First-principles data

Crystal & Case & Method & Remark & Result \\
\hline
decomposition of surface-bound RuOF₂ to surface-bound RuF₂ and oxygen adatom on Ru(0001) & - & harmonic transition-state theory on optB88-vdW//rev-vdW-DF2 & the same calculation in rev-vdW-DF2 missed its lab check on barriers; further bonds break past the saddle & decadic logarithm of the forward rate coefficient in s⁻¹ at 200 °C 9.8; decadic logarithm of the forward rate coefficient in s⁻¹ at 300 °C 10.4; decadic logarithm of the forward rate coefficient in s⁻¹ at 400 °C 10.8; common logarithm of the rate constant of the back reaction in s⁻¹ per site, at 300 °C and unit coverages 5.2; log10 of the probability of reaction per surface impingement from the gas at 300 °C 0.0 \\
decomposition of surface-bound CCHCH₂CCCH₂CH₂CO to surface-bound CCHCHCCCH₂CH₂CO and hydrogen adatom on Ir(211) & - & harmonic transition-state theory on RPBE//rev-vdW-DF2 & - & decadic logarithm of the forward rate coefficient in s⁻¹ at 200 °C 5.0; decadic logarithm of the forward rate coefficient in s⁻¹ at 300 °C 6.3; decadic logarithm of the forward rate coefficient in s⁻¹ at 400 °C 7.3; common logarithm of the rate constant of the back reaction in s⁻¹ per site, at 300 °C and unit coverages -0.9 \\
decomposition of surface-bound CH₃C(CH₂)CH₃ to surface-bound CH₃C(CH₂)CH₂ and hydrogen adatom on Mo(110) & - & harmonic transition-state theory on r2SCAN+rVV10//rev-vdW-DF2 & the same calculation in rev-vdW-DF2 missed its lab check on barriers & decadic logarithm of the forward rate coefficient in s⁻¹ at 200 °C 9.8; decadic logarithm of the forward rate coefficient in s⁻¹ at 300 °C 10.3; decadic logarithm of the forward rate coefficient in s⁻¹ at 400 °C 10.7; common logarithm of the rate constant of the back reaction in s⁻¹ per site, at 300 °C and unit coverages 0.8; log10 of the probability of reaction per surface impingement from the gas at 300 °C 0.0 \\
reaction hfac* + O* → CF3C(O)CC(CF3)O* + OH* on Rh(111) & hfac: hexafluoroacetylacetonate & harmonic transition-state theory on r2SCAN+rVV10//rev-vdW-DF2 & the same calculation in rev-vdW-DF2 missed its lab check on barriers; the slab's lower magnetic state isn't used & log10 of the forward rate constant in s⁻¹ at 200 °C, per site at unit coverages -2.6; log10 of the forward rate constant in s⁻¹ at 300 °C, per site at unit coverages 0.3; log10 of the forward rate constant in s⁻¹ at 400 °C, per site at unit coverages 2.3; common logarithm of the rate constant of the back reaction in s⁻¹ per site, at 300 °C and unit coverages 3.9 \\
C₂H₅_ad → C₂H₄_ad + H_ad on TiSi₂(021) (C49 phase, Si termination, axes b > c > a) & - & harmonic transition-state theory on rev-vdW-DF2 & this method missed its lab check on barriers & decadic logarithm of the forward rate coefficient in s⁻¹ at 200 °C -2.9; decadic logarithm of the forward rate coefficient in s⁻¹ at 300 °C -0.2; decadic logarithm of the forward rate coefficient in s⁻¹ at 400 °C 1.7; common logarithm of the rate constant of the back reaction in s⁻¹ per site, at 300 °C and unit coverages 2.4 \\
reaction hfac* → CF3C(O)CC(CF3)O* + H* on Al-terminated θ-CuAl2(001) & hfac: hexafluoroacetylacetonate & harmonic transition-state theory on r2SCAN+rVV10//rev-vdW-DF2 & the same calculation in rev-vdW-DF2 missed its lab check on barriers; the surface itself rearranges; the saddle has no imaginary mode on a rigid slab; a much lower path may exist & decadic logarithm of the forward rate coefficient in s⁻¹ at 200 °C -7.8; decadic logarithm of the forward rate coefficient in s⁻¹ at 300 °C -4.1; decadic logarithm of the forward rate coefficient in s⁻¹ at 400 °C -1.5 \\
reaction SiHOCH(CH2N(CH3)2)(CH3)* → dmap* + SiH* on Ni/Si-terminated NiSi(010) (axes b < a < c) & dmap: 1-dimethylamino-2-propoxide & harmonic transition-state theory on RPBE//rev-vdW-DF2 & - & decadic logarithm of the forward rate coefficient in s⁻¹ at 200 °C 10.4; decadic logarithm of the forward rate coefficient in s⁻¹ at 300 °C 10.7; decadic logarithm of the forward rate coefficient in s⁻¹ at 400 °C 11.0; common logarithm of the rate constant of the back reaction in s⁻¹ per site, at 300 °C and unit coverages 6.4 \\
surface decomposition of CH₃CH₂CH₃* to CH₃CHCH₃* + H* on the Si termination of NiSi₂(111) & - & harmonic transition-state theory on optB88-vdW//rev-vdW-DF2 & the same calculation in rev-vdW-DF2 missed its lab check on barriers & decadic logarithm of the forward rate coefficient in s⁻¹ at 200 °C -3.1; decadic logarithm of the forward rate coefficient in s⁻¹ at 300 °C -0.5; decadic logarithm of the forward rate coefficient in s⁻¹ at 400 °C 1.4; common logarithm of the rate constant of the back reaction in s⁻¹ per site, at 300 °C and unit coverages -3.1; log10 of the probability of reaction per surface impingement from the gas at 300 °C -12.7 \\
reaction Ru(acac)* + H* → Ru* + Hacac* on Ru/Si-terminated CsCl-type RuSi(110) & Hacac: acetylacetone (enol), acac: acetylacetonate & harmonic transition-state theory on optB88-vdW//rev-vdW-DF2 & the same calculation in rev-vdW-DF2 missed its lab check on barriers; only an estimate, as no saddle converged & log10 of the forward rate constant in s⁻¹ at 200 °C, per site at unit coverages -3.9; log10 of the forward rate constant in s⁻¹ at 300 °C, per site at unit coverages -1.0; log10 of the forward rate constant in s⁻¹ at 400 °C, per site at unit coverages 1.0; common logarithm of the rate constant of the back reaction in s⁻¹ per site, at 300 °C and unit coverages 9.3 \\
decomposition of surface-bound AlH(CH₃)₂Cl to surface-bound AlH(CH₃)Cl and CH₃ on aluminum-terminated Al₃Ta(110) & - & harmonic transition-state theory on r2SCAN+rVV10//rev-vdW-DF2 & the same calculation in rev-vdW-DF2 missed its lab check on barriers & decadic logarithm of the forward rate coefficient in s⁻¹ at 200 °C 6.2; decadic logarithm of the forward rate coefficient in s⁻¹ at 300 °C 7.1; decadic logarithm of the forward rate coefficient in s⁻¹ at 400 °C 7.7; common logarithm of the rate constant of the back reaction in s⁻¹ per site, at 300 °C and unit coverages 3.4 \\
reaction cyclo[CCCHCHCHCH]* → CCHCHCHCHC* on Si-terminated TiSi(210) (axes b < c < a) & - & harmonic transition-state theory on RPBE//rev-vdW-DF2 & - & decadic logarithm of the forward rate coefficient in s⁻¹ at 200 °C 0.1; decadic logarithm of the forward rate coefficient in s⁻¹ at 300 °C 2.4; decadic logarithm of the forward rate coefficient in s⁻¹ at 400 °C 4.0; 300 °C reverse rate constant, log10(k/s⁻¹) 5.7 \\
surface decomposition of CH₃N* to CH₂N* + H* on the Al termination of Al₃Ti(110) & - & harmonic transition-state theory on optB88-vdW//rev-vdW-DF2 & the same calculation in rev-vdW-DF2 missed its lab check on barriers & decadic logarithm of the forward rate coefficient in s⁻¹ at 200 °C 2.1; decadic logarithm of the forward rate coefficient in s⁻¹ at 300 °C 4.0; decadic logarithm of the forward rate coefficient in s⁻¹ at 400 °C 5.3; common logarithm of the rate constant of the back reaction in s⁻¹ per site, at 300 °C and unit coverages 8.2 \\
C₂H₂* → CHC* + H* on the N-terminated ε-TaN(101̄1) surface & - & harmonic transition-state theory on rev-vdW-DF2 & this method missed its lab check on barriers & decadic logarithm of the forward rate coefficient in s⁻¹ at 200 °C 1.2; decadic logarithm of the forward rate coefficient in s⁻¹ at 300 °C 3.3; decadic logarithm of the forward rate coefficient in s⁻¹ at 400 °C 4.9; common logarithm of the rate constant of the back reaction in s⁻¹ per site, at 300 °C and unit coverages 2.8; log10 of the probability of reaction per surface impingement from the gas at 300 °C 0.0 \\
SiClF₃* → SiF₃* + Cl* on the Si-terminated (101̄1) surface of hexagonal MoSi₂ & - & harmonic transition-state theory on r2SCAN+rVV10//rev-vdW-DF2 & the same calculation in rev-vdW-DF2 missed its lab check on barriers & decadic logarithm of the forward rate coefficient in s⁻¹ at 200 °C 3.7; decadic logarithm of the forward rate coefficient in s⁻¹ at 300 °C 5.1; decadic logarithm of the forward rate coefficient in s⁻¹ at 400 °C 6.2; common logarithm of the rate constant of the back reaction in s⁻¹ per site, at 300 °C and unit coverages -2.2; log10 of the probability of reaction per surface impingement from the gas at 300 °C -8.2 \\
the reaction (CH3)3CNH2* → CH3C(CH2)(CH3)NH2* + H* on Mo/N-terminated β-Mo2N(001) & - & harmonic transition-state theory on rev-vdW-DF2 & this method missed its lab check on barriers & decadic logarithm of the forward rate coefficient in s⁻¹ at 200 °C 6.7; decadic logarithm of the forward rate coefficient in s⁻¹ at 300 °C 7.6; decadic logarithm of the forward rate coefficient in s⁻¹ at 400 °C 8.3; common logarithm of the rate constant of the back reaction in s⁻¹ per site, at 300 °C and unit coverages 5.2; log10 of the probability of reaction per surface impingement from the gas at 300 °C 0.0 \\
decomposition of surface-bound CHNC(CH₃)NC to surface-bound CNC(CH₃)NC and hydrogen adatom on Co(0001) & - & harmonic transition-state theory on RPBE//rev-vdW-DF2 & - & decadic logarithm of the forward rate coefficient in s⁻¹ at 200 °C 13.0; decadic logarithm of the forward rate coefficient in s⁻¹ at 300 °C 13.1; decadic logarithm of the forward rate coefficient in s⁻¹ at 400 °C 13.1; common logarithm of the rate constant of the back reaction in s⁻¹ per site, at 300 °C and unit coverages 5.4 \\